First-principles data

compound & space group & case & theory & remark & total magnetization of the cell [μ_B] & largest local spin magnetic moment μ_spin [μ_B] \\
\hline
trigonal Ge5Si7 & P3m1 & neutral silicon-site vacancy (site 4 of 7), 48-atom cell & PW91 & doubtful & 0.223 & 0.015 \\